{"compound": "Sr2Pd3O8", "space_group": "R-3m", "method": "r²SCAN with spin–orbit coupling", "remark": "The undoped crystal's own electrons and holes change the coefficient by 10 μV/K or more up to 10¹⁸ per cm³ at 600 K and up to 10¹⁹ at 900 K, and the second set's often at heavier doping and lower temperature too. Those values, of which some even have their sign reversed, hang on the gap, and on giving electrons and holes the same relaxation time. r2SCAN usually makes a gap too narrow. HSE06 gives these bands a gap of 2.35 eV", "relaxation-time-normalized electrical conductivity of the undoped crystal at 600 K [×10¹⁸ per Ω m s]": 0.0049, "relaxation-time-normalized electrical conductivity of the undoped crystal at 900 K [×10¹⁸ per Ω m s]": 0.10}
{"compound": "RhHoSr3O6", "space_group": "R-3c", "method": "r2SCAN", "vibrational free energy at 50 K [meV per atom]": 54, "vibrational free energy at 100 K [meV per atom]": 52, "vibrational free energy at 200 K [meV per atom]": 41, "vibrational free energy at 298 K [meV per atom]": 21, "vibrational free energy at 600 K [meV per atom]": -78, "vibrational free energy at 1000 K [meV per atom]": -267}
{"compound": "BiYO4", "space_group": "I41/a", "method": "r2SCAN", "remark": "has imaginary modes; without LO-TO splitting", "highest optical phonon frequency at Γ [cm^-1]": 634}
{"compound": "ZnCu2SiSe2S2", "space_group": "Fmm2", "method": "r2SCAN", "na": 2.663, "refractive index for light polarized along the b axis": 2.744, "refractive index for light polarized along the c axis": 2.788}
{"compound": "beta-AlNaO2", "system": "holes", "method": "HSE06 with spin–orbit coupling", "Seebeck coefficient at 300 K and a carrier concentration of 1e+18 cm⁻³ [μV/K]": 764, "Seebeck coefficient at 300 K and a carrier concentration of 1e+19 cm⁻³ [μV/K]": 566, "Seebeck coefficient at 300 K and a carrier concentration of 1e+20 cm⁻³ [μV/K]": 369, "Seebeck coefficient at 300 K and a carrier concentration of 1e+21 cm⁻³ [μV/K]": 180}
{"compound": "CdBeGe2As4", "space_group": "I-4", "method": "r2SCAN", "remark": "signs depend on the cell's orientation", "piezoelectric modulus d14 [pC/N]": 1.5, "piezoelectric modulus d15 [pC/N]": 0.4, "piezoelectric modulus d31 [pC/N]": 0.9, "piezoelectric modulus d36 [pC/N]": 3.2}
{"compound": "SrGaPO", "space_group": "P63mc", "method": "r2SCAN", "largest longitudinal piezoelectric stress constant [C/m²]": 0.51, "maximum longitudinal piezoelectric strain coefficient [pC/N]": 5.2, "highest piezoelectric d constant for shear deformation [pC/N]": 12.0, "unsigned hydrostatic piezo coefficient dh [pC/N]": 2.7, "maximum longitudinal g coefficient [mV m/N]": 48.5, "largest squared electromechanical coupling coefficient for thickness vibration [%]": 1.9}
{"compound": "Sn2Co", "space_group": "I4/mcm", "method": "r2SCAN", "αV/3 at 100 K [ppm/°C]": 12.9, "αV/3 at 200 K [ppm/°C]": 16.1, "αV/3 at 300 K [ppm/°C]": 16.9, "αV/3 at 400 K [ppm/°C]": 17.2, "αV/3 at 500 K [ppm/°C]": 17.4, "αV/3 at 700 K [ppm/°C]": 17.5}
{"compound": "SnSrGeO5", "space_group": "C2/c", "method": "r2SCAN", "average second-order on-site IFC of Sr atoms [N/m]": 126, "average second-order on-site IFC of Sn atoms [N/m]": 436, "average second-order on-site IFC of Ge atoms [N/m]": 566, "average second-order on-site IFC of O atoms [N/m]": 238}
{"compound": "ZnIrTeO6", "space_group": "P-31c", "method": "r2SCAN", "remark": "may be too low, without LO-TO splitting", "maximum phonon frequency [cm^-1]": 690}
{"compound": "BiSbTe", "space_group": "Pnma", "system": "conduction electrons", "method": "HSE06 with spin–orbit coupling", "Seebeck coefficient at 900 K and a carrier concentration of 1e+18 cm⁻³ [μV/K]": -37, "Seebeck coefficient at 900 K and a carrier concentration of 1e+19 cm⁻³ [μV/K]": -41, "Seebeck coefficient at 900 K and a carrier concentration of 1e+20 cm⁻³ [μV/K]": -79, "Seebeck coefficient at 900 K and a carrier concentration of 1e+21 cm⁻³ [μV/K]": -87}
{"compound": "Ca5MgSe6", "space_group": "C2/m", "method": "r²SCAN+rVV10", "maximum phonon frequency [cm^-1]": 279, "highest long-wavelength LO phonon frequency ωLO [cm^-1]": 279, "phonon band centre [cm^-1]": 155, "Debye temperature from the mean phonon frequency [K]": 298, "width of the widest forbidden frequency range between phonon bands [cm^-1]": 0, "ZPE [meV per atom]": 28.9}
{"compound": "AlSmGe", "space_group": "I41md", "method": "HSE06", "relaxation-time-normalized electrical conductivity of the undoped crystal at 300 K [×10¹⁸ per Ω m s]": 29, "relaxation-time-normalized electrical conductivity of the undoped crystal at 600 K [×10¹⁸ per Ω m s]": 40, "relaxation-time-normalized electrical conductivity of the undoped crystal at 900 K [×10¹⁸ per Ω m s]": 56}
{"compound": "GaRbH2", "space_group": "Pnma", "system": "calculated at 300 K", "method": "r2SCAN", "intragranular κ_lat along the a axis (grain size 100 nm) [W m-1 K-1]": 0.65, "κL ∥ b (within one 100 nm grain) [W m-1 K-1]": 2.4, "c-axis κph within one 100 nm crystallite [W m-1 K-1]": 0.88}
{"compound": "Al2ZnSeS3", "space_group": "P1", "system": "calculated at 600 K", "method": "r2SCAN", "lattice thermal conductivity along the a axis [W m-1 K-1]": 5.1, "b-direction phonon thermal conductivity kph [W m-1 K-1]": 5.1, "κph ∥ c [W m-1 K-1]": 5.8}
{"compound": "BiSF", "space_group": "Pnma", "method": "r²SCAN with spin–orbit coupling", "σa/τ (undoped, 900 K) [×10¹⁸ per Ω m s]": 0.00031, "σb/τ (undoped, 900 K) [×10¹⁸ per Ω m s]": 0.00059, "c-axis electrical conductivity per relaxation time σ/τ of the undoped material at 900 K [×10¹⁸ per Ω m s]": 0.00022}